{"formula": "Mo(CH3C(CH2)(CH3)N)((CH3)3CN) adsorbed on Mo(110)", "xc": "rev-vdW-DF2", "remark": "a ligand is bound by another atom than usual", "q_ads (Bader) [e]": -1.99, "Δφ on adsorption at 1.75 nm² per adsorbate [eV]": -0.99, "ω_max of the adsorbate (harmonic) [cm^-1]": 3006}
{"formula": "HNEtMe adsorbed on Ru(0001), with a quarter layer of O in hcp hollows (2×2)", "case": "coverage 0.99 per nm², intact", "xc": "r2SCAN+rVV10", "adsorbate net charge from Bader analysis [e]": 0.16, "Δφ upon adsorption [eV]": -1.14}